Calculated properties

- monoclinic ordered GaI0.5Br1.5 (space group Cm): PET-OMat-S+D3(BJ) (machine-learned potential) modulus of rigidity (Hill average) 5.35 GPa, VRH Young's modulus 13.56 GPa, highest Γ-point phonon frequency of the simulation cell 300.2 cm-1, mixing energy relative to GaI2 and GaBr2 in the C2/m structure 6.658 meV atom⁻¹, Poisson's ratio (Hill) 0.266
- Zr2N2S (space group P-3m1): r²SCAN modulus of rigidity (Hill average) 84.81 GPa, VRH Young's modulus 217.9 GPa, C11 288.3 GPa, C12 139.9 GPa, C13 100.5 GPa